First-principles data

crystal & space group & theory & result & experiment \\
\hline
ScVIr$_{2}$Sb$_{2}$ & I$\bar{4}$2d, No. 122 & r2SCAN meta-GGA & ρ 10.26 g/cm3; energy above the lowest-energy combination of other phases -66 meV per atom; cohesive energy of the solid 5.48 eV per atom & - \\
ilmenite-type nickel titanium trioxide & - & r2SCAN meta-GGA & ρ 5.13 g/cm3; energy above the lowest-energy combination of other phases -7 meV per atom; cohesive energy of the solid 6.05 eV per atom & density = 5.08 g/cm³ \\
TiWC2 & R-3m & r2SCAN meta-GGA & ρ 10.49 g/cm3; energy above the lowest-energy combination of other phases 72 meV per atom; cohesive energy of the solid 7.51 eV per atom; density of states at the Fermi level 0.16 per eV per atom & - \\
triclinic cupric tungstate & P$\bar{1}$, No. 2 & r²SCAN+U & ρ 7.73 g/cm3; energy above the lowest-energy combination of other phases -7 meV per atom & density = 7.5 g/cm³ (298 K) \\
ReAlSi & I4mm, No. 107 & r2SCAN meta-GGA & ρ 9.92 g/cm3; energy above the lowest-energy combination of other phases 15 meV per atom & - \\
VP2 & C2/m & r2SCAN meta-GGA & ρ 4.59 g/cm3; energy above the lowest-energy combination of other phases -4 meV per atom; cohesive energy of the solid 4.47 eV per atom; density of states at the Fermi level 0.11 per eV per atom & density = 4.557 g/cm³ (X-ray) \\
Ir$_{3}$Ge$_{2}$Te & P2$_{1}$/c, No. 14 & r²SCAN+rVV10 & ρ 13.88 g/cm3; energy above the lowest-energy combination of other phases 97 meV per atom; cohesive energy of the solid 5.77 eV per atom; density of states at the Fermi level 0.27 per eV per atom & - \\
KMo$_{3}$Se$_{3}$ & P6$_{3}$/m, No. 176 & r2SCAN meta-GGA & ρ 5.70 g/cm3; energy above the lowest-energy combination of other phases -113 meV per atom; cohesive energy of the solid 4.46 eV per atom & - \\